Simulation summary

NaS2 (sodium sulfide) [I-42d], (112) surface plane, terminated by a half-occupied layer of Na, with Na and S beneath, from the bulk band edges | DFT-r2SCAN | IP 4.60 eV